Calculated properties

[DFT-LDA] trigonal ordered Mg0.25Zn0.75S0.75Te0.25 (space group P3m1), neutral Te antisite on the S site (TeS) (site 3 of 6), 48 atoms per supercell, pure elements as reference (remark: doubtful: it includes the strain energy of another functional's geometry): defect formation enthalpy ΔH_f = 0.67 eV